DFT results

We ran optB88-vdW on tetragonal H₂LiN and found that its effective mass of electrons is 0.58 mₑ. When ordered W₀.₅Mo₀.₅O₃ (I4/mmm) (external pressure of 7.5 GPa) is calculated with DFT-PBEsol (remark: doubtful: the gap is so narrow that the bands may be inverted), the effective mass of electrons is 0.21 mₑ. We ran DFT-PBE on Li2ScSbS4 (C2/m) and found that its effective mass of electrons is 0.90 mₑ. When C₃GeO₈ (C2) (+3% axial strain in the [100] direction) is calculated with DFT-r2SCAN, the effective mass of electrons is 0.86 mₑ. We ran revTPSS on AgH₈Li₃N₄ (I-4) and found that its effective mass of electrons is 0.51 mₑ. When MgZnO2 (Cm) (+3% uniaxial strain along [010]) is calculated with r²SCAN+rVV10, the effective mass of electrons is 0.28 mₑ. When BaO₆PbTi₂ (Pmm2) (strained +1.5% in shear between [001] and [010]) is calculated with DFT-PBEsol (remark: doubtful), the effective mass of electrons is 0.69 mₑ. When ordered In₀.₃₇₅Ga₀.₆₂₅P (Pm) is calculated with DFT-PBEsol, the effective mass of electrons is 0.13 mₑ. When O₆PbSc₂Zr (R32) (external pressure of 8 GPa) is calculated with DFT-PBEsol, the effective mass of electrons is 0.70 mₑ. We ran DFT-PBE on Al₃As₄Ga₃Sb₂ (Cm) and found that its effective mass of electrons is 0.05 mₑ. We ran LAK on a freestanding sheet of BiSbSnTe₄ and found that its effective mass of electrons is 0.13 mₑ. When HgMgSeTe (R3m) is calculated with DFT (LDA), the effective mass of electrons is 0.04 mₑ. We ran PBE+D3(BJ) on Cd₂Mg₃S₈Zn₃ (Cmm2) and found that its effective mass of electrons is 0.20 mₑ. We ran PBE+D3(BJ) on Al4Se3S (P3m1) and found that its effective mass of electrons is 0.48 mₑ. When 2H-SSeW is calculated with DFT (LDA), the effective mass of electrons is 0.46 mₑ. When AlAs₂GaIn₂P₂ (Fmm2) is calculated with DFT-PBEsol, the effective mass of electrons is 0.07 mₑ. Experiment gives unstrained HgSe (F-43m) an electron mass of 0.03 m_e (density-of-states). We ran PBE+D4 on cinnabar-type HgSe (P3221) (on the lattice of HgS) and found that its effective mass of electrons is 1.55 mₑ. When Au₆Rb₄S₅ (P31m) is calculated with PW91, the effective mass of electrons is 0.71 mₑ. When ZrSiO4 (P-4m2) (on the lattice of ZrTiO4) is calculated with DFT-PBE, the effective mass of electrons is 0.26 mₑ. We ran DFT-PBEsol on GeO₆Zn₂Zr (R3) and found that its effective mass of electrons is 0.34 mₑ. When In2Ga3P5 (R3m) is calculated with DFT-r2SCAN, the effective mass of electrons is 0.17 mₑ. When Al₂GaIn₅N₈ (Cm) is calculated with LAK, the effective mass of electrons is 0.15 mₑ. We ran DFT-PBE on theta-Al₂O₃ (+2% (001) biaxial strain, out-of-plane dimension fixed) and found that its effective mass of electrons is 0.36 mₑ. When Li₂NbO₆Ta (Pmm2) is calculated with DFT-PBE, the effective mass of electrons is 0.57 mₑ.